[PET-OMat-S (machine-learned potential)] ordered GeSe₀.₅Te₀.₅ in R3m, #160, As_Te center, substituted fraction x = 1/7: substitutional energy = 0.45 eV
[r2SCAN+SOC] Ta₄Zr₂C₅Si in Pm, #6, Nb_Ta center (6-fold site), substituted fraction x = 1/8 (remark: doubtful: it includes the strain energy of another functional's geometry): substitutional energy = 0.06 eV
[BEEF-vdW] Ga₄ZnCu₃Ca₂ in P4̄m2, #115, Ge_Ga center (site 3 of 3), substituted fraction x = 1/16 (remark: doubtful: it includes the strain energy of another functional's geometry): substitutional energy = -0.21 eV
[HSE06] Mg4LaY in F-43m, Ag substituting for Mg, 1 in 32: substitutional energy = -0.32 eV